Calculated properties

Within PET-MAD-S 1.6 (machine-learned potential), trigonal NNbTa (No. 156) is found to have a volume of 13.5 Å³ per atom.